Calculations on a Zn atom (bonded to 5 O at 2.02 to 2.16 Å) in amorphous oxide with a metal composition of In:Ga:Zn = 1:4:1 (defect-free, melt-quenched sample 7) with r²SCAN (remark: such values missed their lab check; a learned potential made the glass) yield a ⁶⁷Zn quadrupole coupling C_Q (eQV_zz/h) of 21.9 MHz and an asymmetry parameter η of the electric field gradient tensor of 0.26.

With GGA-PBEsol, we obtain for Y/Cl co-substituted polar orthorhombic ZrO2, Y at 3.12% of the cation sublattice and Cl at 1.56% of the anion sublattice (at zero stress, single quasirandom Zr31YO63Cl supercell without domain walls, tensor axes: 1 long axis, 3 along P (P = 0 in fluorite)) (remark: not checked against measurements) a piezoelectric modulus d33 of -2.8 pm/V, a piezoelectric modulus d31 of -2.5 pm/V, a piezoelectric modulus d32 of -3.1 pm/V, a piezoelectric modulus d15 of -3.4 pm/V, a piezoelectric modulus d24 of 9.2 pm/V and a clamped-film piezoelectric coefficient d33,f along c of -4.61 pm/V.

With HSE06-D3(BJ)//r²SCAN+rVV10, we obtain for the etch step ClF3(g) → ClF (near the surface, with no covalent bond to it) + F (on 1 Ge) + F (on 1 Si) (ClF3 breaking its Cl-F bond) on bare Si0.5Ge0.5(100) in the p(2×2) buckled-dimer reconstruction (cell area 1.22 nm²) (remark: not checked against measurements; a lower product lies off this path; one random arrangement of the alloy) a product energy minus the sum of the isolated reactant energies of -6.78 eV.

Calculations on a Rh_Ga center in β-gallium oxide in C2/m (neutral defect on the octahedrally coordinated Ga site) with HSE06 (partly with r²SCAN force constants) + T-matrix (remark: not checked against measurements) yield a ν_res, lowest resonant scattering frequency of phonons, sharp or broad, from phase shifts of 5.2 THz.

Calculations on an In atom (bonded to 4 O; to 5 O without the defect; 2.46 Å from the defect) at an O vacancy holding two H (charge +2; as one H on metal and a hydroxyl; the missing O was bonded to 4 In; nearest metals In at 2.1 Å, In at 2.5 Å, In at 2.6 Å, In at 3.1 Å and In at 3.7 Å) in amorphous In-Ga-Zn oxide (In:Ga:Zn = 3:1:1) with HSE06 on r²SCAN geometries (remark: such values missed their lab check, which had only other elements; a learned potential made the glass) yield a C_Q (e²qQ/h) of ¹¹⁵In of -294 MHz.

With LAK on r²SCAN geometries, we obtain for an O atom (bonded to 1 Ga and 2 Zn; to 1 Ga and 3 Zn without the defect; 2.81 Å from the defect) at an O vacancy holding one H (charge -1; as H on metal; the missing O was bonded to 1 Ga and 3 Zn; nearest metals Zn at 1.7 Å, Ga at 1.8 Å, Zn at 2.1 Å, Zn at 2.1 Å and Ga at 3.4 Å) in amorphous oxide with a metal composition of In:Ga:Zn = 1:3:6 (remark: such values missed their lab check; a learned potential made the glass; it may ionize in a larger cell; metals trap two of the electrons, and in HSE06 such forms are almost never as stable as charge +1) a nuclear quadrupole coupling constant C_Q of ¹⁷O of 3.94 MHz.

Calculations on the Si_Al-N_O associate in rhombohedral perovskite lanthanum aluminate (charge +4, C1 symmetry, local vibrational mode: the 3rd highest of 5 found about its light atoms, shared by the defect's N and Si) with PBEsol at r²SCAN's lattice (remark: its lab check passed, but had no case like this) yield a harmonic vibrational wavenumber of 985 1/cm.

Calculations on Co on Dy's site in Dy2O3 in Ia-3 (on the 8a site with 6 O neighbours at a mean 2.28 Å) with HSE yield a minimum Co–O interatomic distance in charge state +2 of 1.92 Å, an off-centre displacement of the Co atom at charge +2 of 0.00 Å, a minimum Co–O interatomic distance in charge state +1 of 1.96 Å, an off-centre displacement of the Co atom at charge +1 of 0.00 Å, a minimum Co–O interatomic distance in charge state 0 of 2.00 Å and an off-centre displacement of the Co atom at charge 0 of 0.00 Å.

Calculations on the Cl_C-C_Si associate in 4H-silicon carbide in P63mc (4H polytype, charge 0, spin 1/2, on the hexagonal site of C and the quasi-cubic site of Si, about Cs symmetry, nucleus: Si with 4 C at 1.88 to 1.91 Å and 1 Si at 2.65 Å, 2.65 Å from the atom with the most spin, mean of 2 alike) with HSE (remark: the isotropic part lacks core polarization) yield a weakest principal silicon-29 hyperfine coupling of -19.3 MHz, a middle principal silicon-29 HFC value by magnitude of -19.4 MHz and a largest-magnitude principal value of the ²⁹Si hyperfine tensor of -23.1 MHz.

Calculations on a Ni_Sn center in tetragonal rutile tin dioxide (charge -2, spin 1, about D2h symmetry, nucleus: Sn with 6 O at 2.01 to 2.09 Å, 3.68 Å from the atom with the most spin, mean of 4 alike) with DD-PBE0 on HSE06 geometries (remark: the isotropic part lacks core polarization) yield an a_iso(¹¹⁹Sn) of -38.1 MHz and an axial component b of the tin-119 hyperfine tensor (A∥ = A_iso + 2b) of -1.52 MHz.

Calculations on the step cyclo[C(CH3)(SiI2)CHCHCHCH]* → (C5H4CH3)* + SiI2* on Si-terminated ZrSi2(021) (axes c < a < b) with harmonic transition-state theory on RPBE//rev-vdW-DF2 yield a 200 °C forward rate constant, log10(k/s⁻¹) of 13.0, a 300 °C forward rate constant, log10(k/s⁻¹) of 13.1, a 400 °C forward rate constant, log10(k/s⁻¹) of 13.1 and a log10(k_rev/s⁻¹) at 300 °C, per site at unit coverages of 1.1.

With r²SCAN+rVV10, we obtain for the band of the antisymmetric C-H stretch of CH3 bonded to three Ru (2 modes per cell) at the reacting site after the step SiMe3* → SiMe2* + Me* (earlier: SiMe3(NMe2) dissociates at its bond to NMe2) on pristine Ru(0001) (1.0 nm² surface cell) (remark: the product may have lower forms) a mean length of the bonds involved in the stretch of 1.115 Å and a Cartesian force constant of the bonded pair projected onto the bond axis of 25.0 eV/Å².

Calculations on the Ta_Zr-Mg_Zr associate in monoclinic zirconia in P21/c (global-minimum configuration found for each charge state) with HSE (remark: not checked against measurements) yield a trace of the relaxation volume tensor for q = -1, E_F at the VBM of -3.9 Å³, a ΔV_rel (q = -1, E_F = E_C) of -3.3 Å³, a linear strain dependence of the formation energy under in-plane biaxial tension on (001), defect charge -1, Fermi level pinned at the valence band edge of 66 meV/% and a formation energy strain slope, uniaxial tension ∥ [100], q = -1, E_F − E_VBM = 0 of -10 meV/%.

Calculations on the band of the rock of CH2 bonded to C and N (mixed with the rock of CH3 bonded to C; the lower in wavenumber of 2 such; 2 modes per cell) at the reacting site before the step O-H* + O-SiH2(NEt2)* → (O)2SiH2* + HNEt2 (earlier: SiH2(NEt2)2 binds at O-H and loses NEt2 as HNEt2) on OH-terminated amorphous InGaZnO4 (6.9 OH nm⁻²) (1.2 nm² surface cell) with rev-vdW-DF2 (remark: not checked against measurements; one small patch, and a learned potential made the glass) yield an infrared intensity per cell for polarization perpendicular to the surface of 0.7 km/mol.

With r²SCAN+rVV10, we obtain for the band of the O-H stretch of weakly hydrogen-bonded OH bonded to Si (the lower in wavenumber of 2 such; one mode per cell) at the reacting site before the step O-H* + RuCp2 → O-Ru(C5H5)* + CpH on SiO2(101) (α-cristobalite, 4.9 single silanols/nm²) (1.6 nm² surface cell) (remark: not checked against measurements) an infrared intensity per cell for polarization perpendicular to the surface of 18 km/mol.

With B3LYP-D4/C-PCM with no outer waters, we obtain for the [Ce(C6H12NO4)(H2O)4]2+ cation in aqueous media (distorted dodecahedral, doublet, ligand bound by 2 alcohol OH, 1 amine N and 1 carboxyl O, protonated at coordinated alcohol O ×2; ligand, in any protonation state: bicinate) a maximum harmonic frequency ω_max of 3838 1/cm.

With harmonic transition-state theory on optB88-vdW//rev-vdW-DF2, we obtain for the reaction Ir(C2H4)2(Cp)* → Ir(cyclo[CCHCHCHCH])(C2H4)2* + H* on Ir(111) precovered with 5.0 O per nm² (supercell area of 1.61 nm²) (remark: the same calculation in rev-vdW-DF2 missed its lab check on clean surfaces' barriers; the barrier may be too low, as DFT didn't follow the whole path; any barrier to entering the layer is left out; no saddle, as the path falls straight to the products; may be too fast, as any rise to the separated fragments isn't counted) a log10 of the reactive sticking coefficient at 300 °C, neglecting site blocking by the layer of 0.0.

Calculations on the transformation of SiH3(CH3) plus H2O into SiH2(OH)(CH3) plus H2 under aqueous conditions (in pure water, 1 M undissociated molecules, continuum solvation only) with ωB97M-V/SMD//B3LYP-D4 (remark: checked against only a few measurements) yield a reaction Gibbs energy Δ_rG at 25 °C of -65.9 kJ/mol and a reaction electronic energy of -52.8 kJ/mol.

Calculations on the V_C-Mg_C associate in cubic diamond (carbon) (charge -2, spin 1, about D3d symmetry, nucleus: Mg with 6 C at 2.06 to 2.07 Å, part of the defect, 2.06 Å from the atom with the most spin) with HSE yield a magnesium-25 quadrupole coupling constant eQV_zz/h of -8.74 MHz, a η_Q of 0.00, a net spin within the atom's Voronoi cell of 0.048 electrons, a l = 0 projected spin population in the atom's PAW sphere of -0.009 electrons, a p-orbital spin population in the atom's PAW sphere of -0.013 electrons and an integrated d spin density inside the atomic PAW sphere of 0.050 electrons.

With r²SCAN molecular dynamics, we obtain for the recoil ejection of Al from the surface of clean Al(100) surface after addition of 0.8 F/nm² (Al launched straight out along the surface normal, E_recoil = 4.996 eV, 8×Al-Al + 1×Al-F bonds, 1.16 Å under the highest atom, A = 1.27 nm², T = 0 K, one run) a perpendicular kinetic energy E_⊥ of Al at 9 fs of 4.30 eV, a perpendicular kinetic energy E_⊥ of Al at 19.08 fs of 3.37 eV, a perpendicular kinetic energy E_⊥ of Al at 29.83 fs of 2.95 eV, a perpendicular kinetic energy E_⊥ of Al at 41.45 fs of 2.55 eV, a perpendicular kinetic energy E_⊥ of Al at 51.93 fs of 2.16 eV and a perpendicular kinetic energy E_⊥ of Al at 65.77 fs of 1.66 eV.

With r²SCAN, we obtain for a Mn_Al center in alpha-alumina in R-3c (N↑ − N↓ equivalent to 4 μB at q = 0 and 5 μB at q = -1) (remark: such barriers missed their lab check, and real ones can be far lower) a classical electron capture barrier at charge 0 from the configuration coordinate diagram of 0.78 eV, an activation barrier for capture of an electron at charge 0, Marcus model of 0.79 eV and a Marcus barrier height for hole trapping at the defect with charge -1 of 0.58 eV.

With RPBE//rev-vdW-DF2, we obtain for HCl_ads + O_ads -> OH_ads + Cl_ads on Ni2Al3(10-11) (Al-terminated) (remark: not checked against measurements) a reaction energy relative to isolated adsorbed species, without coadsorbate interactions of -1.54 eV.

Calculations on one HF molecule in As2Se3 (amorphous) (transition-state structure in one cell's limiting constriction, whose centre lies 1.81 Å from the nearest atom of the undistorted network, shortest contact 2.14 Å from guest H to host Se) with r²SCAN+rVV10 (remark: a learned potential made the glass; a lower path may be missing) yield a net molecular charge (Bader) of -0.10 e, an intramolecular bond distance of 0.961 Å, a maximum displacement d_max of any glass atom of 3.40 Å, a ΔE_strain of the amorphous host of 0.48 eV and a residual strain energy E_strain after removing the gas of 0.10 eV.

With HSE, we obtain for vacant O site in amorphous In–Ga–Zn oxide (In:Ga:Zn = 2:3:1) (mean value for 4 oxygen sites, each adjacent to 2 indium, 1 gallium and 1 zinc atoms) (remark: a learned potential made the glass; not checked against measurements) a lowest single-step vacancy migration energy, charge state +2 of 0.65 eV.

Calculations on the O atom (of those within 4 Å) whose 1s level changes most at interstitial H (charge -1) in gallium zinc oxide (amorphous, 1 Ga per 2 Zn) with LAK ΔSCF on r²SCAN geometries (remark: not checked against measurements; a learned potential made the glass; without the cell's charged background, about 0.2 eV higher per unit of positive charge; some sites include a lasting rearrangement of the glass; most sites probably have a lower form) yield a ΔE_B(O 1s) relative to the O average in the defect-free film (mean of the 5 sites coordinated to 4 Zn) of -0.71 eV.

With r²SCAN, we obtain for an O atom (bonded to 2 In and 2 Zn at 2.05 to 2.22 Å) in amorphous oxide with a metal composition of In:Ga:Zn = 3:2:1 (defect-free, melt-quenched sample 5) (remark: such values missed their lab check; a learned potential made the glass) a nuclear quadrupole coupling constant C_Q of ¹⁷O of 2.72 MHz and an asymmetry parameter η of the electric field gradient tensor of 0.53.

With r²SCAN ΔSCF on r²SCAN+rVV10 geometries, we obtain for an O atom (in O2; bonded to O; accepting an H bond from N) of reacted O3 (split into H2NO (with NH2 from the slab, with no bond to the surface) and O2 (on Si)) on NH2/NH-terminated β-Si3N4(10-10) with 4.5 NH2 nm⁻² and 4.5 NH nm⁻² (areal coverage of 0.76 per square nanometer) (remark: not checked against measurements; other products may be lower) an initial-state part of the O 1s shift (relative to O bonded to 2 O in gaseous O3) of -7.23 eV.

Calculations on a surface Mo atom (bonded to 10 Mo, and to Zn of the adsorbate; level with the adsorbate-free surface's top heavy atom; one of 3 alike) beside reacted ZnMe2 (split into CH3Zn (on Mo) and CH3 (on Mo)) on bare Mo(110) surface (areal coverage of 0.89 per square nanometer) with r²SCAN+rVV10 (remark: other products may be lower) yield a minimum bond distance r_min(Mo–Mo) of 2.65 Å, a longest Mo-Mo bond distance of 3.17 Å and a Mo(surface)-Zn(adsorbate) bond distance of 2.73 Å.

With r²SCAN on HSE06 geometries, we obtain for Ag on Si's site next to interstitial H in diamond cubic Si in Fd-3m (charge 0, spin 1, about C3v symmetry) (remark: not fully relaxed) a summed spin population Σρ(Ag) of 0.25 electrons, a summed spin population Σρ(H) of 0.04 electrons and a summed spin population Σρ(Si) of 1.72 electrons.

With RPBE//rev-vdW-DF2, we obtain for the reaction MoCpN* + H* → MoN* + CpH* on Mo/N-terminated β-Mo2N(001) (remark: only an estimate, as no saddle converged) an activation energy relative to the separately adsorbed reactants of 3.01 eV.

Calculations on wurtzite AlN with Ca on 25% of the cation sites and Ge on 25% of the cation sites (stress-free, one quasi-random Al24Ca12Ge12N48 cell, uniform polarization reversal through the layered hexagonal structure) with r²SCAN+rVV10 yield an average anion displacement during polarization switching, measured against the cations of 1.182 Å and an anion effective charge Z_eff averaged over its displacement of -3.03 e.

With DD-r²SCAN, we obtain for a Fe_i center in wurtzite gallium nitride in P63mc (N↑ − N↓ equivalent to 4 μB at q = +2 and 3 μB at q = +1) a (2+/+) defect level above the top of the valence band of 2.03 eV and a (2+/+) defect level below the bottom of the conduction band of 1.66 eV.